Computed values

## Gd2CuO4 (I4/mmm)
r²SCAN results
formation energy per atom: -2.88 eV atom⁻¹

## TaNiGe (Pnma)
r²SCAN results
shear modulus G: 84 GPa
Young's modulus (Y): 223 GPa

## tetragonal AgCd2AlS4 (I-4)
r²SCAN results
shear modulus G: 19 GPa
Young's modulus (Y): 52 GPa

## tetragonal LaHg2Bi (P4/mmm)
r²SCAN, with independent particles results
film k at 248 nm: 2.13
optical constant n of the film at a wavelength of 248 nm: 1.35

## filled skutterudite SrRu4Sb12
r²SCAN results
V/N: 24.1 Å3/atom

## ZrAu3 (Pmmn)
r²SCAN results
mass density: 15.51 g/cc
formation energy with respect to competing phases: -19 meV atom⁻¹
cohesive energy of the solid: 4.54 eV atom⁻¹
total density of states (TDOS) at E_F: 0.49 per eV per atom

## CuPt-ordered GaAs0.5P0.5 (R3m)
r²SCAN+rVV10 results
κ_L along the highest-κ direction at 300 K (r2SCAN, BTE): 44.28 W/m-K

## hexagonal CaLa4Si3O13 (P6_3)
r²SCAN with the gap of HSE06, with independent particles results
largest principal value of the long-wavelength refractive index n_∞: 1.83
single-oscillator energy E_0: 11.5 eV

## SrSi6N8 (Imm2)
HSE06 results
HSE06 BTE mean free path Λ_50 at 50% thermal conductivity accumulation at 300 K: 22.3 nm
direction-averaged LTC in the isotopically pure limit at 300 K (phonon BTE at the HSE06 level): 14.56 W/m-K
HSE06-BTE ratio of four-phonon to total scattering for heat-conducting modes at T = 300 K: 9.1 %

## orthorhombic MgBe2Se3 (Cmc2_1)
HSEsol results
calculated E_g^dir: 4.34 eV
mass density: 3.99 g/cc
formation energy with respect to competing phases: 39 meV atom⁻¹

## orthorhombic SrPd5As3 (Cmcm)
r²SCAN results
formation energy per atom: -0.64 eV atom⁻¹

## BaMgZn2 (Pnma)
r²SCAN with the coupling to phonons results
linear specific heat coefficient at the r2SCAN level: 6.84 mJ/(mol K²)

## Nb2B3 (Cmcm)
r²SCAN results
bulk modulus B: 288 GPa

## orthorhombic AgMg2InS4 (Pmn2_1), temperature: 300
Boltzmann equation in r²SCAN results
BTE-calculated mean phonon thermal conductivity κ_ph at 300 K using the r²SCAN functional: 2.47 W/m-K
κ_lat along the lowest-conductivity axis (T = 300 K, r²SCAN): 2.07 W/m-K
ratio of the largest to the smallest principal lattice thermal conductivity at 300 K calculated with r2SCAN: 1.43
mean relative phonon linewidth at 300 K (r2SCAN): 2.3 %
r2SCAN BTE coherent share of κ_lat at 300 K: 5.83 %

## sulvanite-type Cu3NbTe4
r²SCAN+rVV10 results
V/N: 25.8 Å3/atom

## Ga2SiTe (I-42d), temperature: 300
HSE06 results
phonon thermal conductivity in the direction of highest conductivity at 300 K from HSE06 Boltzmann transport calculations: 11.69 W/m-K
direction-averaged LTC in the isotopically pure limit at 300 K (phonon BTE at the HSE06 level): 11.53 W/m-K
HSE06-BTE ratio of four-phonon to total scattering for heat-conducting modes at T = 300 K: 9.5 %
HSE06 BTE mean free path Λ_50 at 50% thermal conductivity accumulation at 300 K: 150.1 nm
HSE06 lattice thermal conductivity in the a direction at 300 K from the phonon BTE: 11.69 W/m-K
phononic thermal conductivity κ_ph parallel to the crystallographic b axis at 300 K from the BTE at the HSE06 level: 11.69 W/m-K

## monoclinic NaAu3O4 (P2_1/c)
Meep, on r²SCAN with the gap of HSE06 results
wire-grid polarizer extinction ratio at 248 nm: 26.0 dB
wire-grid transmittance T at λ = 248 nm: 48 %

## K3Lu(PO4)2 (P-3), gap: HSE06, wavelength: 589, thickness: 500
r²SCAN with independent particles and HSE06's gap, at long wavelengths results
index of refraction n(λ → ∞) at the independent-particle level: 1.612
long-wavelength birefringence in the independent-particle approximation: 0.008

## RbIn2As2 (C2/m)
r²SCAN+rVV10 results
V/N: 30.0 Å3/atom

## hexagonal antiperovskite Ba3SbN (P63/mmc)
rev-vdW-DF2 results
magnetic moment per atom: 0.00 μB/atom

## tetragonal SmCo2B2 (I4/mmm)
r²SCAN+rVV10 results
V/N: 12.1 Å3/atom

## tetragonal Hf2Pd3Cu (P4mm)
r²SCAN results
mass density: 12.50 g/cc
formation energy with respect to competing phases: -17 meV atom⁻¹
cohesive energy of the solid: 5.52 eV atom⁻¹
total density of states (TDOS) at E_F: 0.30 per eV per atom

## orthorhombic Sr2Zn3O5 (Immm)
HSE06 results
smallest vertical energy difference, up to 5 eV, between the electron band and the next band near the conduction band edge in HSE06: 2.56 eV
average effective mass of the heavier carrier (HSE06): 1.315 m_0

## triclinic Cu3(PO4)2 (P-1)
HSE06 results
HSE06 BTE mean free path Λ_50 at 50% thermal conductivity accumulation at 300 K: 26.2 nm
HSE06-BTE ratio of four-phonon to total scattering for heat-conducting modes at T = 300 K: 15.9 %